First-principles data

Within r²SCAN+rVV10, C20H36Sn2 (space group P-1) is found to have a me* (DOS) of 0.82 m_e, an electron effective density of states (Nc) at 300 K of 1.9e+19 cm^-3, an energy distance from the lowest conduction band to the next of 0.84 eV, a mh of 4.9 m_e, an effective hole mass for density of states calculations of 5.0 m_e and an effective density of states in the valence band at 300 K of 2.8e+20 cm^-3.

Rb₂NaBiCl₆ (space group P2₁/c, No. 14) was studied in r²SCAN+rVV10, where its me* (DOS) equals 1.1 m_e, its electron effective density of states (Nc) at 300 K equals 2.7e+19 cm^-3, its energy distance from the lowest conduction band to the next equals 0.03 eV, its mh equals 6.5 m_e, its effective hole mass for density of states calculations equals 9.0 m_e and its effective density of states in the valence band at 300 K equals 6.8e+20 cm^-3.

InB₃O₆ (space group Ibam, No. 72) was studied in DFT-r2SCAN, where its me* (DOS) equals 0.64 m_e, its electron effective density of states (Nc) at 300 K equals 1.3e+19 cm^-3, its energy distance from the lowest conduction band to the next equals 1.98 eV, its mh equals 1.9 m_e, its effective hole mass for density of states calculations equals 2.4 m_e and its effective density of states in the valence band at 300 K equals 9.3e+19 cm^-3.

Within DFT-r2SCAN, LiGdAuAl (space group F4̄3m, No. 216) is found to have a me* (DOS) of 1.2 m_e, an electron effective density of states (Nc) at 300 K of 3.4e+19 cm^-3, a gap to the next-higher conduction band in the same spin channel of 0.00 eV, a mh of 0.40 m_e, an effective hole mass for density of states calculations of 1.5 m_e and an effective density of states in the valence band at 300 K of 4.6e+19 cm^-3.

Within DFT-r2SCAN, NaCoNp2O8 (space group Cmmm) is found to have a me* (DOS) of 6.1 m_e, an electron effective density of states (Nc) at 300 K of 3.7e+20 cm^-3, a gap to the next-higher conduction band in the same spin channel of 0.08 eV, an energy offset to the CBM of the other spin channel of 0.62 eV, a mh of 19 m_e and an effective hole mass for density of states calculations of 12 m_e.

RuSbAs (space group P2₁/c, No. 14) was studied in DFT-r2SCAN, where its me* (DOS) equals 1.4 m_e, its electron effective density of states (Nc) at 300 K equals 4.3e+19 cm^-3, its energy distance from the lowest conduction band to the next equals 0.40 eV, its mh equals 0.68 m_e, its effective hole mass for density of states calculations equals 1.1 m_e and its effective density of states in the valence band at 300 K equals 3e+19 cm^-3.

Rb₂HgPdCl₆ (space group I4/mmm, No. 139) was studied in r²SCAN+rVV10, where its me* (DOS) equals 1.7 m_e, its electron effective density of states (Nc) at 300 K equals 5.6e+19 cm^-3, its energy distance from the lowest conduction band to the next equals 2.17 eV, its mh equals 0.96 m_e, its effective hole mass for density of states calculations equals 1.9 m_e and its effective density of states in the valence band at 300 K equals 6.5e+19 cm^-3.

Within r²SCAN+rVV10, K₆ZnS₄ (space group P6₃mc, No. 186) is found to have a me* (DOS) of 0.42 m_e, an electron effective density of states (Nc) at 300 K of 6.9e+18 cm^-3, an energy distance from the lowest conduction band to the next of 1.29 eV, a mh of 3.4 m_e, an effective hole mass for density of states calculations of 4.4 m_e and an effective density of states in the valence band at 300 K of 2.3e+20 cm^-3.

Within DFT-r2SCAN, Li2GaH5 (space group I41/amd) is found to have a me* (DOS) of 0.62 m_e, an electron effective density of states (Nc) at 300 K of 1.2e+19 cm^-3, an energy distance from the lowest conduction band to the next of 0.78 eV, a mh of 2.0 m_e, an effective hole mass for density of states calculations of 6.8 m_e and an effective density of states in the valence band at 300 K of 4.5e+20 cm^-3.

Within DFT-r2SCAN, elpasolite K₂NaLuF₆ is found to have a me* (DOS) of 0.55 m_e, an electron effective density of states (Nc) at 300 K of 1e+19 cm^-3, an energy distance from the lowest conduction band to the next of 2.44 eV and an E(VB) − E(VB−1) of 0.00 eV.

Within r²SCAN+rVV10, CsRb₂TaPo₄ (space group I4̄2m, No. 121) is found to have a me* (DOS) of 0.92 m_e, an electron effective density of states (Nc) at 300 K of 2.2e+19 cm^-3, an energy distance from the lowest conduction band to the next of 0.00 eV, a mh of 0.86 m_e, an effective hole mass for density of states calculations of 0.79 m_e and an effective density of states in the valence band at 300 K of 1.8e+19 cm^-3.

Fr2O (space group R-3m) was studied in r²SCAN+rVV10, where its me* (DOS) equals 0.26 m_e, its electron effective density of states (Nc) at 300 K equals 3.3e+18 cm^-3, its energy distance from the lowest conduction band to the next equals 2.52 eV, its mh equals 2.6 m_e, its effective hole mass for density of states calculations equals 5.6 m_e and its effective density of states in the valence band at 300 K equals 3.3e+20 cm^-3.

Experiment gives CuI (γ, F-43m) a hole mass of 1.4 m_e. β-copper monoiodide (space group P6₃mc, No. 186) was studied in r²SCAN+rVV10, where its me* (DOS) equals 0.18 m_e, its electron effective density of states (Nc) at 300 K equals 2e+18 cm^-3, its energy distance from the lowest conduction band to the next equals 0.66 eV, its mh equals 1.1 m_e, its effective hole mass for density of states calculations equals 1.7 m_e and its effective density of states in the valence band at 300 K equals 5.6e+19 cm^-3.

CuAlP2Se6 (space group R3) was studied in r²SCAN+rVV10, where its me* (DOS) equals 0.34 m_e, its electron effective density of states (Nc) at 300 K equals 4.9e+18 cm^-3, its energy distance from the lowest conduction band to the next equals 0.83 eV, its mh equals 1.1 m_e, its effective hole mass for density of states calculations equals 6.0 m_e and its effective density of states in the valence band at 300 K equals 3.7e+20 cm^-3.

GdSc₃(BO₃)₄ (space group R32, No. 155) was studied in DFT-r2SCAN, where its me* (DOS) equals 29 m_e, its electron effective density of states (Nc) at 300 K equals 4e+21 cm^-3, its gap to the next-higher conduction band in the same spin channel equals 0.00 eV, its energy offset to the CBM of the other spin channel equals 1.07 eV, its mh equals 3.2 m_e and its effective hole mass for density of states calculations equals 2.3 m_e.

Cs₂TcIBr₅ (space group I4mm, No. 107) was studied in r²SCAN+rVV10, where its me* (DOS) equals 3.8 m_e, its electron effective density of states (Nc) at 300 K equals 1.9e+20 cm^-3, its gap to the next-higher conduction band in the same spin channel equals 0.02 eV, its mh equals 1.3 m_e, its effective hole mass for density of states calculations equals 2.7 m_e and its effective density of states in the valence band at 300 K equals 1.1e+20 cm^-3.

C₈H₁₆Cl₂CuHg₂N₈ (space group P1̄, No. 2) was studied in r²SCAN+rVV10, where its me* (DOS) equals 11 m_e, its electron effective density of states (Nc) at 300 K equals 9.3e+20 cm^-3, its gap to the next-higher conduction band in the same spin channel equals 1.06 eV, its energy offset to the CBM of the other spin channel equals 1.11 eV, its mh equals 15 m_e and its effective hole mass for density of states calculations equals 8.8 m_e.

CuReF₆ (space group P1̄, No. 2) was studied in DFT-r2SCAN, where its me* (DOS) equals 7.3 m_e, its electron effective density of states (Nc) at 300 K equals 4.9e+20 cm^-3, its gap to the next-higher conduction band in the same spin channel equals 1.68 eV, its mh equals 9.9 m_e, its effective hole mass for density of states calculations equals 13 m_e and its effective density of states in the valence band at 300 K equals 1.1e+21 cm^-3.

Li₂TlPdBr₆ (space group P1̄, No. 2) was studied in r²SCAN+rVV10, where its me* (DOS) equals 1.9 m_e, its electron effective density of states (Nc) at 300 K equals 6.5e+19 cm^-3, its gap to the next-higher conduction band in the same spin channel equals 0.16 eV, its mh equals 2.0 m_e, its effective hole mass for density of states calculations equals 2.4 m_e and its effective density of states in the valence band at 300 K equals 9.6e+19 cm^-3.

Within r²SCAN+rVV10, BaCdAsI (space group R3̄m, No. 166) is found to have a me* (DOS) of 0.43 m_e, an electron effective density of states (Nc) at 300 K of 7e+18 cm^-3, an energy distance from the lowest conduction band to the next of 0.56 eV, a mh of 1.1 m_e, an effective hole mass for density of states calculations of 2.1 m_e and an effective density of states in the valence band at 300 K of 7.8e+19 cm^-3.

CaZr4(PO4)6 (space group R-3) was studied in DFT-r2SCAN, where its me* (DOS) equals 12 m_e, its electron effective density of states (Nc) at 300 K equals 1e+21 cm^-3, its energy distance from the lowest conduction band to the next equals 0.04 eV, its mh equals 6.0 m_e, its effective hole mass for density of states calculations equals 5.9 m_e and its effective density of states in the valence band at 300 K equals 3.6e+20 cm^-3.

K₅OsO₆ (space group C2/m, No. 12) was studied in DFT-r2SCAN, where its me* (DOS) equals 10 m_e, its electron effective density of states (Nc) at 300 K equals 8.1e+20 cm^-3, its gap to the next-higher conduction band in the same spin channel equals 0.00 eV, its mh equals 17 m_e, its effective hole mass for density of states calculations equals 16 m_e and its effective density of states in the valence band at 300 K equals 1.6e+21 cm^-3.

Within r²SCAN+rVV10, Fr2LiAmI6 (space group Fm-3m) is found to have a me* (DOS) of 1.8 m_e, an electron effective density of states (Nc) at 300 K of 5.8e+19 cm^-3, a gap to the next-higher conduction band in the same spin channel of 3.25 eV, an energy offset to the CBM of the other spin channel of 2.89 eV, a mh of 1.5 m_e and an effective hole mass for density of states calculations of 3.9 m_e.

Rb₂KBP₂ (space group C2/c, No. 15) was studied in r²SCAN+rVV10, where its me* (DOS) equals 1.2 m_e, its electron effective density of states (Nc) at 300 K equals 3.3e+19 cm^-3, its energy distance from the lowest conduction band to the next equals 0.47 eV, its mh equals 2.4 m_e, its effective hole mass for density of states calculations equals 2.9 m_e and its effective density of states in the valence band at 300 K equals 1.2e+20 cm^-3.

SrAg2GeSe4 (space group I222) was studied in r²SCAN+rVV10, where its me* (DOS) equals 0.47 m_e, its electron effective density of states (Nc) at 300 K equals 8.2e+18 cm^-3, its energy distance from the lowest conduction band to the next equals 1.50 eV, its mh equals 0.36 m_e, its effective hole mass for density of states calculations equals 0.37 m_e and its effective density of states in the valence band at 300 K equals 5.7e+18 cm^-3.

Within DFT-r2SCAN, Tl2CuF8 (space group C2/m) is found to have a me* (DOS) of 0.43 m_e, an electron effective density of states (Nc) at 300 K of 7e+18 cm^-3, a gap to the next-higher conduction band in the same spin channel of 0.75 eV, a mh of 4.0 m_e, an effective hole mass for density of states calculations of 5.9 m_e and an effective density of states in the valence band at 300 K of 3.6e+20 cm^-3.

ZnNiPtO₄ (space group Imma, No. 74) was studied in r²SCAN+U, where its me* (DOS) equals 0.48 m_e, its electron effective density of states (Nc) at 300 K equals 8.3e+18 cm^-3, its gap to the next-higher conduction band in the same spin channel equals 0.94 eV, its mh equals 2.4 m_e, its effective hole mass for density of states calculations equals 6.0 m_e and its effective density of states in the valence band at 300 K equals 3.7e+20 cm^-3.

ReHCl₆ (space group P1̄, No. 2) was studied in r²SCAN+rVV10, where its me* (DOS) equals 5.8 m_e, its electron effective density of states (Nc) at 300 K equals 3.5e+20 cm^-3, its gap to the next-higher conduction band in the same spin channel equals 0.62 eV, its mh equals 6.4 m_e, its effective hole mass for density of states calculations equals 6.2 m_e and its effective density of states in the valence band at 300 K equals 3.9e+20 cm^-3.

Within r²SCAN+U, CrPaO4 (space group Pbcn) is found to have a me* (DOS) of 32 m_e, an electron effective density of states (Nc) at 300 K of 4.6e+21 cm^-3, a gap to the next-higher conduction band in the same spin channel of 0.00 eV, a mh of 8.8 m_e, an effective hole mass for density of states calculations of 12 m_e and an effective density of states in the valence band at 300 K of 1.1e+21 cm^-3.

Within r²SCAN+rVV10, ZnIn₂Se₃S (space group P1, No. 1) is found to have a me* (DOS) of 0.16 m_e, an electron effective density of states (Nc) at 300 K of 1.7e+18 cm^-3, an energy distance from the lowest conduction band to the next of 1.41 eV, a mh of 0.71 m_e, an effective hole mass for density of states calculations of 1.4 m_e and an effective density of states in the valence band at 300 K of 4.4e+19 cm^-3.

Within DFT-r2SCAN, lithium calcium borate (LiCaBO₃) (space group Pbca, No. 61) is found to have a me* (DOS) of 0.56 m_e, an electron effective density of states (Nc) at 300 K of 1e+19 cm^-3, an energy distance from the lowest conduction band to the next of 0.23 eV, a mh of 3.2 m_e, an effective hole mass for density of states calculations of 4.8 m_e and an effective density of states in the valence band at 300 K of 2.6e+20 cm^-3.

PaNBr (space group R3̄m, No. 166) was studied in r²SCAN+rVV10, where its me* (DOS) equals 18 m_e, its electron effective density of states (Nc) at 300 K equals 1.9e+21 cm^-3, its energy distance from the lowest conduction band to the next equals 0.00 eV, its mh equals 4.4 m_e, its effective hole mass for density of states calculations equals 20 m_e and its effective density of states in the valence band at 300 K equals 2.2e+21 cm^-3.